r2SCAN+rVV10 predicts that SiP6SeCl2 in P21/c has a magnetic moment per atom of 0.0 Bohr magnetons per atom. r2SCAN meta-GGA predicts that NiMn₄N₅ in #87 has a maximum atomic magnetic moment μ_max of 3.21 Bohr magnetons, a spontaneous magnetization of 0.00 T, an absolute value of the spin polarization at EF of 0.00 % and a magnetic energy difference ΔE = E_other − EFM (lowest-energy other order) of -113 meV per magnetic atom. r2SCAN+U gives K₂ZnV₂O₇ in #136 a magnetic moment per atom of 0.0 Bohr magnetons per atom. HSE06 hybrid DFT gives GeSiBr in P-3m1 a theoretical lowest direct bandgap of 1.26 eV. r2SCAN meta-GGA predicts that a (101̄2)-oriented hexagonal MgB₂ surface has a vacuum work function of 3.5 eV. r2SCAN+rVV10 predicts that LaB in #63 has a compression modulus of 50 GPa. r2SCAN+U gives CuCoO₂ in #12 a compression modulus of 163 GPa. r2SCAN+rVV10 predicts that BiScSe in P4/nmm has a ħω_p,a of 6.07 eV, an ωp (E ∥ b) of 6.07 eV, a ħω_p,c of 1.44 eV and a max. eigenvalue of the ωp tensor of 6.07 eV. r2SCAN meta-GGA gives Ba4LaO4 in I4/m a ΔHf of -2.4 eV per atom. r2SCAN+rVV10 predicts that GeSbSe in #52 has a modulus of elasticity in shear of 12 GPa and an E-modulus of 31 GPa. r2SCAN meta-GGA predicts that Sc₂NiS in #63 has a density ρ of 4.37 g cm⁻³, a decomposition energy (negative if stable) of 24 meV atom⁻¹, a cohesive energy of 5.19 eV per atom and a total density of states (TDOS) at EF of 0.79 per eV per atom. HSE06 hybrid DFT predicts that Ta₂O₃Br₃ in #38 has a ΔHf of -2.0 eV per atom. r2SCAN+rVV10 gives In₄BiTe₂ in #141 an ωp,mid/ωp,max (principal values) of 1, a flat-surface solar absorptance of 41 %, a luminous transmittance in daylight (200 nm film) of 0.00 %, a LSPR quality factor −ε′/ε″ (λ = 555 nm) of 0.11, a reflectivity at 555 nm of 57 % and a ΔR between polarizations at 555 nm of 5 points. r2SCAN+U gives Fe₂TiO₅ in #36 a ΔHf of -2.3 eV per atom. In the lab, Fe2TiO5 (pseudobrookite, Cmcm) shows a formation enthalpy of -1753.5 kJ/mol, or -2.2717 eV/atom (298 K). HSE06+D3 gives WMoTe₂Se₂ in #187 a ΔHf of -0.5 eV per atom. Boltzmann equation in the hybrid HSE06, with Al's mass set to 69.7 gives ordered Ga₀.₅Al₀.₅P in #115 (temperature: 300, mass of: Al, mass: 69.7) a proportion of lattice thermal conductivity due to interband phonon tunnelling at 300 K (Boltzmann transport, HSE06, modified mass for one element) of 0.00 %, a relative contribution of four-phonon processes to the scattering of heat-carrying modes at 300 K, from the HSE06 Boltzmann transport equation with the atomic mass of one element modified of 17.0 %, a phonon mean free path at 50% cumulative lattice thermal conductivity at 300 K (BTE, HSE06, one element's mass changed) of 898.1 nm, a κL along a at 300 K (HSE06 BTE, one element's mass changed) of 111.24 W/mK, a lattice thermal conductivity along the b axis at 300 K from the Boltzmann transport equation in HSE06 with the atomic mass of one element changed of 111.24 W/mK and a κ_lat,c (300 K, BTE, HSE06, mass substitution on one element) of 109.64 W/mK.